First-principles data

| compound | symmetry | method | unit cell dimension a [Å] | unit-cell edge length b [Å] | c-axis lattice parameter [Å] | density ρ [g/cm3] | mean nearest-neighbor separation [Å] | β (conventional cell) [degrees] |
|---|---|---|---|---|---|---|---|---|
| CoGeNiSi | P2_1 | PBE | 4.562 | 4.585 | 4.581 | 7.569 | 2.352 | 90.94 |